Crystal & Symmetry & System & Theory & Heat of solution of Mn [eV] & Heat of solution of Mn at saturation [eV] & Change of volume by one atom of Mn [Å³] \\
\hline
Hf3BN2 & Immm & dilute Mn solute & r2SCAN meta-GGA & 2.56 & 2.67 & -1.9 \\
HfTa5C6 & C2/m & dilute Mn solute & r2SCAN meta-GGA & 0.65 & 0.77 & -2.8 \\
HfZr2N3 & P-3m1 & dilute Mn solute & r2SCAN meta-GGA & -0.45 & -0.27 & -1.1 \\
Hf5Si4 & P41212 & dilute Mn solute & r2SCAN meta-GGA & 0.25 & 0.71 & -7.6 \\
hexagonal tantalum heminitride & P-31m & dilute Mn solute & r2SCAN meta-GGA & 0.90 & 0.92 & -1.8 \\
hexagonal C40 titanium disilicide & - & dilute Mn solute & r2SCAN meta-GGA & -0.36 & 0.37 & -5.8 \\
Nb3C & Pmmn & dilute Mn solute & r2SCAN meta-GGA & 0.98 & 1.04 & -4.6 \\
V8GaC4 & C2/m & dilute Mn solute & r2SCAN meta-GGA & 0.08 & 0.23 & 0.3 \\
FeCo10B3 & Fm-3m & dilute Mn solute & r2SCAN meta-GGA & -0.47 & 0.12 & 1.2 \\